DFT results

crystal	space group	functional	energy of formation [eV per atom]
tetragonal Al8Si	I4/mmm, tetragonal	r²SCAN	0.06